Computed values

At the r²SCAN+rVV10 level, NaAgPbCl4 (space group Imma, #74) shows a conduction-band effective mass of 0.68 m_e.
According to r²SCAN, TlTa3O6(SeO3)2 (space group P-3m1, #164) has a valence-band hole effective mass within the ab plane of 2.0 m_e.
According to r²SCAN+U, NH5VSe2O7 (space group P21/m) has an electron occupation of the 2p subshell per nitrogen atom of 4.2, a N 2p-band center vs. VBM (occupied states) of -8.59 eV, an electron occupation of the 1s subshell per hydrogen atom of 0.4, a H 1s-band center vs. VBM (occupied states) of -8.55 eV, an electron occupation of the 3d subshell per vanadium atom of 3.0 and a V 3d-band center vs. VBM (occupied states) of -3.18 eV.
At the r²SCAN level, Ru2ZrGe (space group Fm-3m, #225) shows an energy separation ΔE to the next valence band of 0.00 eV.
According to r²SCAN+rVV10 shifted to the HSE06 gap, FrAuPo (space group Pmma, #51) has a long-wavelength limit of the optical refractive index n_∞ of 2.67, a high-frequency relative permittivity of 7.12, a RI at 589 nm of 3.30, a long-wavelength birefringence of 0.696, a birefringence (λ = 589 nm) of 1.454 and a photon energy hν at the 1 per micron onset of direct absorption of 1.96 eV.
At the r²SCAN level, AgCu2GeSe4 (space group I-42m, #121) shows an imaginary dielectric function ε_2 (interband only) at 0.5 eV of 20, an imaginary dielectric function ε_2 (interband only) at 0.75 eV of 9.2, an imaginary dielectric function ε_2 (interband only) at 1 eV of 5.1, an imaginary dielectric function ε_2 (interband only) at 1.25 eV of 2.7, an imaginary dielectric function ε_2 (interband only) at 1.5 eV of 1.2 and an imaginary dielectric function ε_2 (interband only) at 2 eV of 4.8.
According to r²SCAN+rVV10 shifted to the HSE06 gap, Rb3KNa2Br6 (space group C2/m, #12) has a photon energy hν at the 1 per micron onset of direct absorption of 5.41 eV, a calculated optical absorption onset relative to E_g of 0.02 eV, a photon energy hν at the 10 per micron onset of direct absorption of 6.18 eV, a direct optical absorption coefficient α at λ = 589 nm of 0.00 per μm and an ideal solar cell efficiency for a 0.5 μm thick absorber with direct absorption only of 0.0 %.
At the r²SCAN level, Ni2CuB2 (space group P4/mbm) shows a worst-axis resistivity scaling figure of merit ρ_0 × λ of 14.4 ×10⁻¹⁶ Ω m².
At the r²SCAN level, HfZrC (space group C2/m) shows a plasma frequency of 3.40 eV, a Fermi-surface rms average of v_F of 3.48 ×10⁵ m/s, a resistivity–mean free path product (ρλ) of 16.6 ×10⁻¹⁶ Ω m², a minimum plasma energy ħω_p of 2.46 eV, a largest intraband plasma frequency of 4.07 eV and a ρ × λ (best axis) of 12.2 ×10⁻¹⁶ Ω m².
At the r²SCAN level, BaSr2Ga2Al3 (space group P63/mmc, #194) shows a mean Bader atomic volume of barium of 30.3 Å3, a mean Bader atomic volume of strontium of 20.5 Å3, a mean Bader atomic volume of gallium of 35.5 Å3 and a mean Bader atomic volume of aluminum of 22.4 Å3.
At the r²SCAN+rVV10 level, SrCaMgAsP (space group Cmc21, #36) shows a pressure coefficient of the band gap dE_g/dP of -70.5 meV/GPa, a calculated band-gap deformation potential dE_g/d ln V of 3.31 eV, a calculated change in the smallest direct energy gap per unit volumetric strain of 2.73 eV and a bulk modulus under hydrostatic loading of 47.0 GPa.
According to HSE, FrBeCl3 (space group C2/m) has a calculated lowest direct bandgap of 7.06 eV, a calculated band gap in the presence of spin-orbit coupling of 6.94 eV and a calculated E_g^dir (with SOC) of 7.00 eV.